Computed values

At the HSE06 hybrid DFT level, an O–Mg defect pair (O_{C}–Mg_{Si}) in 4H-carborundum (P63mc, hexagonal) (4H polytype, charge -1, spin 1/2, on the hexagonal site of C and the quasi-cubic site of Si, about Cs symmetry, nucleus: Si with 3 C at 1.84 Å, with the most spin) (remark: the isotropic part lacks core polarization) shows a weakest principal silicon-29 hyperfine coupling of -52.8 MHz, a ²⁹Si A-tensor principal component of second-largest magnitude of -52.8 MHz and a largest-magnitude principal value of the ²⁹Si hyperfine tensor of -209 MHz.